Calculated properties

Formula & Symmetry & Case & Method & Remark & Result & measured \\
\hline
Ca2SeH2 & P-3m1 & - & LDA & - & atomic volume 17 Å3/atom & - \\
Pt$_{2}$PdSrO$_{6}$ & Cmmm, no. 65 & - & PBEsol+DMFT & - & largest persistent d-electron local moment in the paramagnet 0.026 Bohr magnetons; instantaneous d-shell moment (maximum over sites) 0.847 Bohr magnetons & - \\
Sr2Mg2Ag4AlIn3 & Cm & - & PBEsol & - & ΔH$_{f}$ -0.3 eV per atom & - \\
InFe$_{3}$ & Pm$\bar{3}$m, no. 221 & - & HSE06 & - & ΔH$_{f}$ 0.1 eV per atom & - \\
ThSi2-type YSi$_{2}$ & I4$_{1}$/amd, no. 141 & - & SCAN+rVV10 & - & theoretical VBM–CBM gap 0.0 eV & YSi2 (phase not stated): band gap 0 eV (metallic, no gap) \\
Zn3S2Te & I-4m2 & - & r²SCAN & doubtful & directionally averaged hole effective mass (harmonic mean) 0.327 m0 & - \\
PtBa$_{3}$O$_{4}$ & I4/mmm, no. 139 & (001) in-plane biaxial strain of -0.5% & PBEsol & without LO-TO splitting & ω$_{max}$(Γ) 640 1/cm & - \\
Mg$_{4}$Cd$_{2}$S$_{3}$Se$_{3}$ & P3m1, no. 156 & - & PET-MAD-S 1.6 (machine-learned potential) & - & atomic volume 25 Å3/atom & - \\
Ba3TiSn2O9 & P-3m1 & - & PBEsol & doubtful & directionally averaged hole effective mass (harmonic mean) 1.053 m0 & - \\
Zn$_{2}$CdSn$_{3}$O$_{6}$ & P3m1, no. 156 & - & HSE06 & - & theoretical VBM–CBM gap 0.0 eV & - \\
spinel Ge$_{3}$N$_{4}$ & - & - & r²SCAN & - & lattice constant a 8.215 Å; crystallographic density D$_{x}$ 6.563 g/cc; mean nearest-neighbor separation 1.921 Å & a = 8.213 Å (γ, spinel), density 6.57 g/cm³ (γ, spinel) \\
ZrHf2SSe5 & P3m1 & -1.5% uniaxial strain along [11-20] & r2SCAN+rVV10 & - & atomic volume 25 Å3/atom & - \\
RuMnP$_{4}$ & P2/m, no. 10 & fixed MnRuAs$_{4}$ cell & PBEsol & - & DOS within ~0.2 eV of E$_{F}$ 0.326 states/eV per atom; electron spin polarization in an energy window around E$_{F}$ -91.90 %; highest spin moment of any atom 1.192 Bohr magnetons & - \\
NiMoTi$_{2}$ & P4/mmm, no. 123 & - & r²SCAN & - & atomic volume 15 Å3/atom & - \\
Ni$_{10}$FeMn & C2/m, no. 12 & - & MACE-MPA-0 (machine-learned potential) & - & atomic volume 11 Å3/atom & - \\
SnInAu$_{2}$Sb$_{2}$ & R3m, no. 160 & - & OFR2 & doubtful: it relaxed to a cell whose proportions differ from the given one's by over 8% & atomic volume 25 Å3/atom & - \\
PtWZr$_{6}$ & I4/mmm, no. 139 & - & PBEsol & - & atomic volume 20 Å3/atom & - \\
CuAgBa$_{2}$Te$_{2}$F$_{2}$ & P$\bar{4}$m2, no. 115 & pressure: 4 GPa & M06-2X & - & theoretical smallest valence-to-conduction band gap at the same k-point 5.077 eV & - \\
CuNiZr$_{4}$ & I422, no. 97 & - & mBEEF & - & atomic volume 18 Å3/atom & - \\
CdBa$_{3}$N$_{2}$O & P4/mmm, no. 123 & - & HSE06 & - & electron effective mass 0.51 m0 & - \\
PdRh$_{5}$ & P4/mmm, no. 123 & - & HSE12s+SOC & - & DOS within ~0.2 eV of E$_{F}$ 0.944 states/eV per atom & - \\
AgCu$_2$AsTe$_4$ & I-42m & - & PBEsol+U & - & DOS within ~0.2 eV of E$_{F}$ 0.213 states/eV per atom & - \\
WSe$_{3}$ & Im$\bar{3}$, no. 204 & (001) in-plane biaxial strain of -3% & r²SCAN & - & lowest zone-centre optic mode frequency (negative when imaginary) 80.93 1/cm & - \\
Mn3Sn & Pm-3m & - & r2SCAN+rVV10 & not the ground state & ΔH$_{f}$ 0.0 eV per atom & - \\
As$_{4}$Se$_{7}$ & P$\bar{1}$, no. 2 & - & HSE06+D3(BJ) & - & theoretical VBM–CBM gap 0.0 eV & - \\
CsCu2BiCl6 & R-3 & -3% uniaxial strain along [0001], other dimensions held & r²SCAN & - & strain-induced change in total energy 1.750 meV/atom; uniaxial tensile stress (negative in compression) -0.575 GPa & - \\
PtS & P4$_{2}$/m, no. 84 & [110] axis strained uniaxially by -4.5% & PBEsol & - & lowest zone-centre optic mode frequency (negative when imaginary) 71.46 1/cm & - \\
LiAgAl2S4 & I-42m & - & r²SCAN & - & lattice constant a 5.257 Å; lattice constant c 11.78 Å; crystallographic density D$_{x}$ 3.029 g/cc; mean nearest-neighbor separation 2.325 Å; average distance from Al to its 4 nearest neighbors 2.274 Å & - \\
SrNa$_{2}$Se$_{2}$ & P$\bar{3}$m1, no. 164 & - & AFQMC & - & atomization energy per atom 3.476 eV per atom & - \\
α-MgCl$_{2}$ & R$\bar{3}$m, no. 166 & - & HSE06+D3(BJ) & - & theoretical VBM–CBM gap 7.0 eV & band gap 9.2 eV \\
Sr5Se4Te & Immm & +2.4% uniaxial strain along [001] & PET-OMat-S (machine-learned potential) & - & strain-induced change in total energy 3.128 meV/atom; uniaxial tensile stress (negative in compression) 1.293 GPa & - \\
Nb$_{3}$Ta$_{3}$As$_{3}$Sb$_{2}$P & C2, no. 5 & (001) in-plane biaxial strain of -1.5% & PBEsol & - & atomic volume 18 Å3/atom & - \\